r2SCAN+rVV10 gives RbCaZnCl5 (C2/c, #15) an atomic volume of 29 A^3/atom. r2SCAN+rVV10 gives Ca4BiI5 (C2/m, #12) a me* (DOS) of 0.70 m_e, an effective density of states in the conduction band at 300 K of 1.5e+19 cm⁻³, an energy separation between the two lowest conduction bands of 0.55 eV, a mh* of 0.68 m_e, a density of states effective mass of holes of 1.5 m_e and a valence-band effective DOS at 300 K of 4.8e+19 cm⁻³. r2SCAN predicts that Mn3Fe2SiC (Cmcm, #63) has an atomic volume of 11 A^3/atom. r2SCAN+rVV10 gives K3CeBr7 (Cm, #8) a shortest Ce–Br distance of 2.82 angstrom and a shortest K–Br distance of 3.14 angstrom. r2SCAN gives YSc2Ga2 (P4/mbm, #127) a ratio of absorption cross-section to particle volume for a small sphere suspended in water at wavelengths of 400 to 700 nm of 20 μm²/μm³ and a ratio of absorption cross-section to particle volume for a small sphere suspended in water at wavelengths of 700 to 1350 nm of 5.3 μm²/μm³. r2SCAN+rVV10 gives K2MgZrSe4 (P2/m, #10) an avg. Bader vol. (K) of 20.8 Å3, an avg. Bader vol. (Mg) of 6.2 Å3, an avg. Bader vol. (Zr) of 13.7 Å3 and an avg. Bader vol. (Se) of 36.3 Å3. r2SCAN+U+rVV10 predicts that NaCuNpCl6 (P-31c, #163) has a site-projected magnetic moment of Np of 2.88 μ_B. r2SCAN shifted to the HSE06 gap + spin-orbit coupling predicts that beta-KBiP2Se6 has a calculated absorption onset relative to the band gap of 0.10 eV, a direct absorption onset at α = 10 μm⁻¹ of 2.20 eV, a linear absorption coefficient (direct transitions, 589 nm) of 6.1 per μm and a photovoltaic efficiency limit of a 0.5 μm film from direct optical transitions of 21.7 %. r2SCAN+rVV10 shifted to the HSE06 gap gives GeSF2 (Pnna, #52) a static refractive index n(0) of 1.80, a high-frequency dielectric constant ε∞ of 3.23, a refractive index n (λ = 589 nm) of 1.83, a birefringence Δn at long wavelengths of 0.138, an optical anisotropy Δn (589 nm) of 0.157 and a reciprocal dispersive power of 29. r2SCAN predicts that Ca2MgO3 (Immm, #71) has an electron occupation of the 2p subshell per oxygen atom of 5.4 and a VBM-referenced center of mass of the occupied O 2p partial DOS of -1.27 eV. r2SCAN gives HfTaCAs (P-6m2, #187) an elastic tensor component C11 of 350 GPa, an elastic tensor component C12 of 114 GPa, an elastic tensor component C13 of 142 GPa, an elastic tensor component C33 of 400 GPa and an elastic tensor component C44 of 183 GPa. HSE06 predicts that SbAsO4 (C2/c, #15) has a calculated lowest direct bandgap of 4.08 eV, a calculated Eg (with SOC) of 3.97 eV and a calculated smallest direct gap including spin–orbit coupling (SOC) of 4.09 eV. r2SCAN gives ScZrPd2 (P4/mmm, #123) a logarithmic volume derivative of the magnetic moment of 1.12 and a bulk modulus (K) of 130 GPa. r2SCAN gives LaGa4Al2 (Immm, #71) a (ρλ)_max (worst transport axis) of 107 ×10⁻¹⁶ Ω m². r2SCAN+rVV10 predicts that Y4NBr3Cl2 (C2/m, #12) has a ratio of absorption cross-section to particle volume for a small sphere suspended in water at wavelengths of 400 to 700 nm of 30 μm²/μm³ and a ratio of absorption cross-section to particle volume for a small sphere suspended in water at wavelengths of 700 to 1350 nm of 6.1 μm²/μm³. r2SCAN predicts that Au5InSi (P4/mmm, #123) has a lightness (L*) of 87, an a* coordinate in CIELAB color space of 0.00, a colour coordinate b* of 9 and a CIELAB chroma of 9. r2SCAN+rVV10 gives CsLiGd2S4 (Cmcm, #63) an atomic volume of 25 A^3/atom. r2SCAN predicts that V8Al4CN3 (P-3m1, #164) has an intraband plasma frequency of 2.89 eV, a vF,rms of 2.61 ×10⁵ m/s, an interconnect figure of merit ρλ of 17.6 ×10⁻¹⁶ Ω m², a lowest free-carrier plasma energy of 0.93 eV, a plasma frequency along the direction where it is highest of 3.47 eV and a resistivity × MFP along the best axis of 12.4 ×10⁻¹⁶ Ω m². r2SCAN predicts that Mn2PdPt5 (Pbam, #55) has an intraband plasma frequency of 5.28 eV, a vF,rms of 4.63 ×10⁵ m/s, an interconnect figure of merit ρλ of 9.38 ×10⁻¹⁶ Ω m², a lowest free-carrier plasma energy of 5.14 eV, a plasma frequency along the direction where it is highest of 5.43 eV and a resistivity × MFP along the best axis of 8.99 ×10⁻¹⁶ Ω m². HSE06 gives Li3In3CrCl8 (C2/m, #12) a calculated lowest direct bandgap of 1.60 eV. r2SCAN gives yttrium zirconate pyrochlore a shear modulus of elasticity of 96.6 GPa, a Young's modulus of 245 GPa, a Poisson ratio of 0.27, a density ρ of 5.43 g/cc, a bulk modulus (K) of 177 GPa and a universal anisotropy factor AU of 0.03. r2SCAN predicts that vaterite-type thulium orthoborate (C2/c, #15) (remark: 4f levels left out) has a distance to the convex hull of 0.0 meV/atom and a density ρ of 7.25 g/cc. r2SCAN+rVV10 predicts that Ba2Bi2Se5 (Ima2, #46) has a distance to the convex hull of 121 meV/atom, an E_coh per atom of 3.78 eV atom⁻¹, a density ρ of 5.80 g/cc and a SOC-corrected formation energy of -1.168 eV atom⁻¹. r2SCAN+rVV10 shifted to the HSE06 gap predicts that Sr3Ge2As4 (C2/c, #15) has a calculated absorption onset relative to the band gap of 0.45 eV, a direct absorption onset at α = 10 μm⁻¹ of 1.97 eV, a linear absorption coefficient (direct transitions, 589 nm) of 17 per μm and a photovoltaic efficiency limit of a 0.5 μm film from direct optical transitions of 20.7 %. r2SCAN shifted to the HSE06 gap predicts that Y2O2Te (yttrium oxytelluride) (I4/mmm, #139) has a n⊥c (λ = 589 nm) of 2.79 and a refractive index at 589 nm for light polarized along c of 2.44. r2SCAN predicts that Y2HfAlN (P4/mmm, #123) has a ratio of absorption cross-section to particle volume for a small sphere suspended in water at wavelengths of 400 to 700 nm of 14 μm²/μm³ and a ratio of absorption cross-section to particle volume for a small sphere suspended in water at wavelengths of 700 to 1350 nm of 3.6 μm²/μm³. r2SCAN+U shifted to the HSE06 gap gives Cs4KLiFe2F12 (R-3m, #166) a direct absorption onset at α = 1 μm⁻¹ of 6.22 eV, a calculated absorption onset relative to the band gap of 0.85 eV, a direct absorption onset at α = 10 μm⁻¹ of 6.49 eV, a linear absorption coefficient (direct transitions, 589 nm) of 0.00 per μm and a photovoltaic efficiency limit of a 0.5 μm film from direct optical transitions of 0.0 %. HSE06 predicts that Tl3Zn2SnF9 (P-3m1, #164) has a calculated band gap Eg of 3.9 eV. r2SCAN gives MoRhPt2 (I-4m2) an atomic volume of 15 A^3/atom. r2SCAN+rVV10 gives BaBiSe3 (P212121) an avg. Bader charge (Ba) of 1.45 e, an avg. Bader charge (Bi) of 1.10 e and an avg. Bader charge (Se) of -0.85 e. HSE06 predicts that Ca2CeZrN4 (P2/m, #10) has a calculated lowest direct bandgap of 1.82 eV and a calculated Eg (with SOC) of 1.72 eV. r2SCAN predicts that HfTaSnC (P-3m1) has a shear modulus of elasticity of 93.4 GPa, a Young's modulus of 235 GPa, a Poisson ratio of 0.26, a density ρ of 12.4 g/cc, a bulk modulus (K) of 161 GPa and a universal anisotropy factor AU of 0.19.